DFT results

Q: What does PBEsol give for a random distribution of Zr on the Rh sublattice of metallic rhodium (#225) (N<sub>defects</sub>/N<sub>sites</sub> = 12.0/100)?
A: The shortest Zr–Zr distance is 2.83 Å, the closest Zr···Rh contact is 2.54 Å and the shortest Rh–Rh distance is 2.58 Å.

Q: What does PBEsol give for a random distribution of Zr on the Cu sublattice of copper (#225) (N<sub>defects</sub>/N<sub>sites</sub> = 12.0/100)?
A: The shortest Zr–Zr distance is 2.65 Å, the closest Zr···Cu contact is 2.53 Å and the shortest Cu–Cu distance is 2.33 Å.